We ran r²SCAN+rVV10 on the reaction CF3COOH → C2OF3* + O* + H* (in which further bonds part too) on bare molybdenum(110) (surface cell area 1.12 nm²) and found that its Bader charge of the reacting H atom at the transition state is 0.14 e. When the reaction [C7H17NO2Si]H* + Hf(NMe2)4 → [C7H17NO2Si]Hf(NMe2)3* + HNMe2 (Hf(NMe2)4 = tetrakis(dimethylamido)hafnium) at a full inhibitor layer of (3-aminopropyl)triethoxysilane (bound by APTES + H* → SiC7H18NO2* + C2H6O; 1.4 per nm²) on amorphous SiO2 with 4.1 OH per nm² (1.45 nm² cell) is calculated with r²SCAN+rVV10 (remark: one patch of a glass that a learned potential made; the slab has a lower form), the Bader charge of the reacting H atom at the transition state is 0.48 e and the Bader charge of the reacting Hf atom at the transition state is 2.46 e. When the reaction O-H* + Hf(NMe2)4 → O-Hf(NMe2)3* + HNMe2 (Hf(NMe2)4 = tetrakis(dimethylamido)hafnium) at a full inhibitor layer of ethanol (bound by EtOH + OH* → C2H5O* + H2O; 4.1 per nm²), less one molecule per cell, on a-TiO2 with a surface OH coverage of 4.1 per nm² (surface cell area 1.46 nm²) is calculated with r²SCAN+rVV10 (remark: one patch of a glass that a learned potential made), the Bader charge of the reacting H atom at the transition state is 0.62 e, the Bader charge of the reacting Hf atom at the transition state is 2.52 e and the Bader charge of the reacting N atom at the transition state is -1.25 e. When the reaction N-H* + Hf(NMe2)4 → N-Hf(NMe2)3* + HNMe2 (Hf(NMe2)4 = tetrakis(dimethylamido)hafnium) at a full inhibitor layer of methanesulfonic acid (bound by MeSO3H + NH2* → CH3SO3* + NH3; 3.4 per nm²) on a-Si3N4 with an areal density of 4.3 per nm² for NH2 and 4.3 per nm² for NH (surface cell area 1.16 nm²) is calculated with r²SCAN+rVV10 (remark: one patch of a glass that a learned potential made; the slab has a lower form), the Bader charge of the reacting H atom at the transition state is 0.42 e and the Bader charge of the reacting Hf atom at the transition state is 2.51 e. We ran r²SCAN+rVV10 on the reaction [C4H10O3P]H* + HfCl4 → [C4H10O3P]HfCl3* + HCl at a full inhibitor layer of butylphosphonic acid (bound by BuPO3H2 → PC4H10O3* + ½ H2; 5.7 per nm²) on bare ruthenium(0001) (surface cell area 1.57 nm²) (remark: an unconfirmed saddle; the reference layer relaxed to a lower form) and found that its Bader charge of the reacting H atom at the transition state is 0.61 e, its Bader charge of the reacting Hf atom at the transition state is 2.40 e and its Bader charge of the reacting Cl atom at the transition state is -0.62 e. When the reaction O-H* + Hf(NMe2)4 → O-Hf(NMe2)3* + HNMe2 (first ligand exchange) on monoclinic ZrO2(-111) with a bridging hydroxyl coverage of 4.5 OH/nm² (1.33 nm² supercell) is calculated with r²SCAN+rVV10, the Bader charge of the reacting H atom at the transition state is 0.56 e, the Bader charge of the reacting Hf atom at the transition state is 2.60 e and the Bader charge of the reacting N atom at the transition state is -1.21 e. When the reaction O-H* + MoO2Cl2 → O-MoOCl2(OH)* at a full inhibitor layer of ethanol (bound by EtOH + OH* → C2H5O* + H2O; 4.7 per nm²), less one molecule per cell, on amorphous Ta2O5 with 4.7 OH per nm² (1.27 nm² cell) is calculated with r²SCAN+rVV10 (remark: one patch of a glass that a learned potential made; the slab has a lower form), the Bader charge of the reacting H atom at the transition state is 0.65 e and the Bader charge of the reacting Mo atom at the transition state is 2.60 e. When the reaction SiH2(g) + H* → SiH3* (insertion in a surface bond) at a surface Si atom at a step's edge on H-terminated 4H-SiC(000-1) with bilayer steps (2.62 nm² supercell) is calculated with r²SCAN+rVV10, the Bader charge of the reacting H atom at the transition state is -0.69 e. When the reaction O-H* + Hf(MeCp)2Me(OMe) → O-Hf(MeCp)2Me* + MeOH (Hf(MeCp)2Me(OMe) = methoxo(methyl)bis(methylcyclopentadienyl)hafnium) at a full inhibitor layer of (dimethylamino)trimethylsilane (bound by SiMe3(NMe2) + H* → SiC3H9* + C2H7N; 2.5 per nm²), less one molecule per cell, on amorphous HfO2 with 6.7 OH per nm² (1.19 nm² cell) is calculated with r²SCAN+rVV10 (remark: one patch of a glass that a learned potential made), the Bader charge of the reacting H atom at the transition state is 0.64 e and the Bader charge of the reacting Hf atom at the transition state is 2.27 e. When the reaction O-H* + HfCl4 → O-HfCl3* + HCl at a full inhibitor layer of (dimethylamino)trimethylsilane (bound by SiMe3(NMe2) + H* → SiC3H9* + C2H7N; 2.5 per nm²) on disordered RuO2/Ru(0001) with 3.8 OH nm⁻², a stand-in for ruthenium's native oxide (surface cell area 1.57 nm²) is calculated with r²SCAN+rVV10 (remark: one patch of a glass that a learned potential made; other bonds change too; the inhibitors move aside, over an unknown barrier), the Bader charge of the reacting H atom at the transition state is 0.43 e, the Bader charge of the reacting Hf atom at the transition state is 2.57 e and the Bader charge of the reacting Cl atom at the transition state is -0.41 e. We ran r²SCAN+rVV10 on the reaction O-H* + HfCl4 → O-HfCl3* + HCl at a full inhibitor layer of bis(dimethylamino)dimethylsilane (bound by SiMe2(NMe2)2 + H* → SiC4H12N* + C2H7N; 1.4 per nm²) on model native oxide of Cu: Cu2O(100), bridging OH coverage 5.6 per nm² (surface cell area 1.43 nm²) and found that its Bader charge of the reacting H atom at the transition state is 0.39 e, its Bader charge of the reacting Hf atom at the transition state is 2.51 e and its Bader charge of the reacting Cl atom at the transition state is -0.43 e. When the reaction C7H5O* + H2O → benzaldehyde + OH* at a full inhibitor layer of benzaldehyde (bound by benzaldehyde → C7H5O* + ½ H2; 2.0 per nm²) on bare tungsten(110) (surface cell area 1.48 nm²) is calculated with r²SCAN+rVV10, the Bader charge of the reacting H atom at the transition state is 0.43 e. When the reaction O-H* + Mo(NMe2)4 → O-Mo(NMe2)3* + HNMe2 (Mo(NMe2)4 = tetrakis(dimethylamido)molybdenum) on wz-CoO(0001) with 5.7 bridging OH nm⁻², as a model of the native oxide on cobalt (surface cell area 1.40 nm²) is calculated with r²SCAN+rVV10, the Bader charge of the reacting H atom at the transition state is 0.59 e, the Bader charge of the reacting Mo atom at the transition state is 2.08 e and the Bader charge of the reacting N atom at the transition state is -1.16 e. When the reaction O-H* + MoCl5 → O-MoCl4* + HCl on W native oxide, modeled as a-WO3 with 4.1 OH/nm² (surface cell area 1.46 nm²) is calculated with r²SCAN+rVV10 (remark: one patch of a glass that a learned potential made), the Bader charge of the reacting H atom at the transition state is 0.38 e, the Bader charge of the reacting Mo atom at the transition state is 2.18 e and the Bader charge of the reacting Cl atom at the transition state is -0.36 e. We ran r²SCAN+rVV10 on the etch step *NH2 + *NH → *N + NH3(g) (NH3 forming from NH2 and a neighbouring NH; once the site has reacted with 3 HF) on bare TiN(100) (1.16 nm² cell) and found that its Bader charge of the reacting H atom at the transition state is 0.46 e. We ran r²SCAN+rVV10 on the reaction O-H* + Ti(OiPr)4 → O-Ti(OiPr)3* + iPrOH (first ligand exchange) on hydroxylated α-Al2O3(0001), with 15.3 bridging OH per nm² (1.37 nm² cell) and found that its Bader charge of the reacting H atom at the transition state is 0.63 e and its Bader charge of the reacting Ti atom at the transition state is 2.31 e.